SnAuSrF7 (space group Pma2) was studied in r2SCAN, where its formation energy equals -2.78 eV per atom.
Pd2CuF6 (space group Pbca) was studied in r2SCAN, where its volume equals 12.0 Å³ per atom.
Within r2SCAN+U+rVV10, MnCdGeO4 (space group Pnma) is found to have a density of 5.65 g/cm³ and an energy above competing phases of 10 meV/atom.
Ga2Ni2O5 (space group I212121) was studied in r2SCAN+U, where its formation energy equals -1.77 eV per atom.
Cr6PdGa4 (space group P4/mmm) was studied in r2SCAN, where its net magnetic moment equals 0.00 μB per atom.
Within r2SCAN+rVV10, Ni2NbAs3 (space group C2/m) is found to have a volume of 15.5 Å³ per atom.
bismuth-II was studied in r2SCAN+rVV10, where its formation energy equals 0.07 eV per atom.
Within PBEsol, AlFe3Ti2 (space group R-3m) is found to have a bulk modulus of 177 GPa.